FeIr2 in C2/m, spins up-up-down / PBEsol / nearest-neighbor distance averaged over all atoms: 2.581 Å
Ge3PO4F3 in R3 / rev-vdW-DF2 / formation energy from the elements: -2.01 eV per atom
LuSbO4 in I4_1/a / r2SCAN / m_e*: 0.37 mₑ
Ca4BiTe2Br in I4/mmm / HSE06 / cell volume per atom: 32.5 Å3/atom
K3CeP2S8 in P2_1/c / PBEsol / magnetic moment: 0.07 μB per atom
GeRuSi in Pnma / PBEsol / cell volume per atom: 14.6 Å3/atom
LiTaIrAl intermetallic in F-43m / PET-OMat-S+D3(BJ) (machine-learned potential) / lowest zone-center optical phonon frequency (negative if imaginary): 182.2 cm⁻¹
Mg3PtGa3Ge2 (magnesium platinum gallium germanide) in P-62m / PET-MAD-S 1.6 (machine-learned potential) / arithmetic mean of the Voigt and Reuss shear moduli: 22.62 GPa / isotropic Young's modulus in the Voigt–Reuss–Hill (VRH) scheme: 61.38 GPa / elastic constant C11: 95.82 GPa / elastic constant C12: 52.30 GPa / elastic constant C13: 56.39 GPa / elastic constant C33: 129.1 GPa
CoNi3Si8 (cobalt nickel silicide) in Cmmm, +1.5% biaxial strain in the (010) plane / r2SCAN / electronic DOS in a window of about ±0.4 eV centered on the Fermi energy: 0.172 states/eV per atom / strain energy: 3.721 meV atom⁻¹ / mean in-plane stress (negative in compression): 3.046 GPa
Nb4Mn4Ni4Al3Ga in P-43m / WC (remark: doubtful: it includes the strain energy of another functional's geometry) / formation energy from the elements: -0.25 eV per atom
AgBiSiSe4 in P1 / PBEsol / crystallographic density D_x: 5.890 g/cm3 / nearest-neighbor distance averaged over all atoms: 2.405 Å / unit cell dimension a: 6.716 Å / b-axis lattice constant: 6.854 Å / length of lattice vector c: 12.98 Å
CAl4Cl6O in R3m, at 0.5 GPa / HSE06+D3 / unit cell dimension a: 12.44 Å / length of lattice vector c: 7.011 Å / crystallographic density D_x: 1.849 g/cm3 / nearest-neighbor distance averaged over all atoms: 1.944 Å / shortest O–X distance (X in the first shell): 1.132 Å / longest O bond length in the first coordination shell: 1.132 Å